First-principles data

At the r2SCAN level, Zr3BiO (zirconium bismuth oxide) (space group Cmcm, #63) shows a shear modulus of 30 GPa and a Young's modulus of 82 GPa.
At the r2SCAN level, the (010) surface of Cu2ZnSiS4 (space group Pmn21) shows an ionization energy of 5.10 eV.
At the r2SCAN level, the (100) surface of LiAgMgI4 (space group I-4) shows a surface energy of 0.18 J/m2.
At the r²SCAN+rVV10 level, SiAs4Se8 (space group P-4, #81) shows a density of 4.43 g/cm³, an energy above competing phases of 39 meV/atom and a cohesive energy of 3.15 eV/atom.
At the r²SCAN+rVV10 level, intermetallic CaCdGa (space group C2/m, #12) shows a volume of 23.0 Å³/atom.
At the r2SCAN level, perovskite GdVO3 shows a volume of 11.5 Å³/atom.
At the r2SCAN level, mu-Nb6Fe7 (10-14) shows a surface energy of 2.74 J/m2.
According to r2SCAN, La3ScO6 (lanthanum scandium oxide) (space group Ia-3, #206) has a calculated least direct gap of 3.15 eV.
At the r2SCAN level, Y16CoW7O48 (yttrium cobalt tungsten oxide) (space group P1, #1) shows a volume of 12.9 Å³/atom.
At the HSE06 level, SrZr2O5 (strontium zirconium oxide) (space group Pnma, #62) shows a calculated least direct gap of 5.75 eV, a calculated band gap with spin-orbit coupling of 5.73 eV, a density of 4.88 g/cm³ and an energy above competing phases of 81 meV/atom.
According to r2SCAN, K2PdC2 (potassium palladium carbide) (space group P-3m1, #164) has a density of 2.91 g/cm³, an energy above competing phases of -25 meV/atom and a cohesive energy of 4.27 eV/atom.
At the HSE06 with spin-orbit coupling where it matters, averaged at 300 K, over all directions level, Cu2In2SeS3 (space group C2, #5) shows a mean hole mass in HSE06 of 0.95 mₑ.
At the r2SCAN level, intermetallic AgAu4Sn (31-1) (space group C2, #5) (slab: large) shows an adsorption energy of COOH by r2SCAN of -0.49 eV, an adsorption energy of HCOO by r2SCAN of -1.09 eV and an adsorption energy of COOH less that of HCOO by r2SCAN of 0.604 eV.
At the r²SCAN+rVV10 level, stannite-type Cu2HgSiTe4 shows an energy of formation of -0.13 eV/atom.
According to HSE06, titanyl sulfate (space group P212121, #19) has a calculated band gap of 4.24 eV.
According to derived from HSE06, and from the study of doping limits (r²SCAN, against HSE06's band edges), YWN3 (space group C2/c) has a span between the two doping limits of 2.18 eV.
At the r²SCAN+rVV10 level, the (11-1) face of Ba19Ga9N9 (barium gallium nitride) (space group C2/m, #12) shows a surface energy of 0.54 J/m2.
According to r2SCAN, SrCaGe (strontium calcium germanide) (space group Pnma, #62) has a density of 3.64 g/cm³, an energy above competing phases of -32 meV/atom and a cohesive energy of 3.32 eV/atom.
At the G₀W₀@r²SCAN (with r²SCAN's spin-orbit coupling added) level, Sb3AsS6 (space group Pmc21) shows a calculated least direct gap by G0W0 with spin-orbit coupling of 1.51 eV and a calculated excess of the least direct gap over the band gap by G0W0 with spin-orbit coupling of 0.03 eV.
At the r2SCAN level, intermetallic AcRh3Sn2 (space group P6/mmm, #191) shows a bulk modulus of 133 GPa.
At the r²SCAN+rVV10 level, intermetallic Y3Cu9Al2 (space group Immm, #71) shows a bulk modulus of 110 GPa.
At the r²SCAN+U level, VWO4 (space group Pbcn) shows a largest atomic moment of 1.55 μB, a magnetisation of 0.55 T, a size of the spin polarisation at Fermi level of 100 % and a lead of parallel spins over the best other order of 8 meV per magnetic atom.
According to PET-MAD, the (111) face of YCu2O4 (yttrium copper oxide) (space group C2/c, #15) has an adsorption energy of whole H2 by a learned potential, which relaxed the structures of -0.40 eV.
At the r2SCAN level, Ti4NiSi (space group P4/mcc) shows a volume of 15.2 Å³/atom.